Simulation summary

crystal & space group & case & functional & remark & result \\
\hline
InGaZnO$_{4}$ & P2/m & $\mathrm{Ga_{i}}$ defect, ordered cation arrangement, net magnetization 1 μB (q = +2), 0 μB (q = +1), local-minimum rather than ground-state structure for q = +2 & HSE06 & one charge is never the lowest (negative U); the same atoms are lower as another defect; such values missed their lab check & lattice relaxation energy in charge state +2, starting from the relaxed structure of charge state +1 0.87 eV; HR factor, q = +2, starting at the q = +1 geometry 18; effective mode energy in charge state +2, one-dimensional +2/+1 configuration coordinate 43 meV; lattice relaxation energy in charge state +1, starting from the relaxed structure of charge state +2 0.64 eV; HR factor, q = +1, starting at the q = +2 geometry 13; effective mode energy in charge state +1, one-dimensional +2/+1 configuration coordinate 40 meV \\
polar orthorhombic (Pca21) Hf0.5Zr0.5O2 with Y on 6.25% of the cation sites and Ta on 6.25% of the cation sites & - & stress-free, one quasi-random Hf14Zr14Y2Ta2O64 cell, single domain, axis 1 the long one and 3 along the polarization as counted from fluorite & r2SCAN+rVV10 & - & electronic (clamped-ion) part of the piezoelectric coefficient e33 0.64 C/m²; internal-strain contribution to the piezoelectric constant e33 -2.19 C/m²; clamped-ion elastic stiffness C33 437 GPa \\
wurtzite AlN:Hf with 6.25% cation-site substitution and 2.08% of cation sites vacant for charge compensation & - & zero stress, single Al$_{44}$Hf$_{3}$N$_{48}$ SQS, monodomain state & r2SCAN+rVV10 & this method missed its lab check & piezoelectric strain coefficient d$_{33}$ 7.0 pm/V; piezoelectric strain coefficient d$_{31}$ -2.6 pm/V; piezoelectric strain coefficient d$_{15}$ -2.9 pm/V; clamped-film piezoelectric coefficient d33,f along c 5.22 pm/V \\
wz-AlN with a cation-site Lu concentration of 16.7% & - & zero stress, one Al$_{40}$Lu$_{8}$N$_{48}$ special quasirandom structure (SQS) & r2SCAN+rVV10 & - & average Born effective charge of Al perpendicular to the c axis 2.58 e; Z*$_{33}$(Al), mean, with axis 3 along c 2.71 e; average Born effective charge of Lu perpendicular to the c axis 2.84 e; Z*$_{33}$(Lu), mean, with axis 3 along c 3.16 e; average Born effective charge of N perpendicular to the c axis -2.63 e; Z*$_{33}$(N), mean, with axis 3 along c -2.79 e \\
β-Si$_{3}$N$_{4}$ & - & $\mathrm{Pd_{Si}}$ defect, lowest-energy structure taken separately for each charge & DD-r2SCAN & the spin is unsure; the supercell may bias an open shell's anisotropy; not checked against measurements & strain derivative of the formation energy in charge state 0 under tensile biaxial strain in the (001) plane -162 meV/%; minimum ∂E$_{form}$/∂ε over orientations, uniaxial tension along [100] with lateral relaxation, charge state 0 -140 meV/%; dE_f/dε for uniaxial stress ∥ [100] (ε > 0 in tension, q = 0, max. over orientations) 12 meV/% \\
Mg in place of one Mo atom 1.4 Å below the Mo(100) surface & - & - & RPBE on rescaled rev-vdW-DF2 geometries & the same calculation in rev-vdW-DF2 missed its lab check on pure metals & E$_{f}$(Mg_Mo) with respect to solid Mg and Mo 1.06 eV \\
non-crystalline Hf$_{2}$Si$_{2}$O$_{5}$N$_{2}$ & - & reaction Hf-N + HF → Hf-F + H-N of one molecule with one Hf-N bond, single typical site, bond length 2.22 Å, target Hf coordination: 3 O and 4 N, leaving N coordination: 4 Hf, angles to the bond at N: 94°, 112°, 113° & rev-vdW-DF2 on r2SCAN+rVV10 geometries & the same calculation in r2SCAN+rVV10 missed its lab check on reaction energies; a learned potential made the glass; other bonds change too; the search is unsure in glasses with a metal; the molecule splits at another bond first; the attacked bond doesn't fully break & net reaction energy E$_{rxn}$ (reference: molecule in vacuum and empty glass matrix, negative values favorable) -0.52 eV \\
SiOCH, modeled as methylated amorphous SiO$_{2}$ with 2.8 Si-CH$_{3}$ and 1.4 OH per nm² & - & reaction OH* + Si(OH)(OtBu)3 → C12H27O4Si* + H2O (Si(OH)(OtBu)3 = tris(tert-butoxy)(hydroxy)silane), cell footprint 1.45 nm² & rev-vdW-DF2//r2SCAN+rVV10 & r2SCAN+rVV10 missed its lab check on barriers; one patch of a glass that a learned potential made; the slab may have a lower form & transition-state energy relative to the adsorbed state 1.46 eV; transition-state level, with the zero of energy at the separated reactants 0.47 eV \\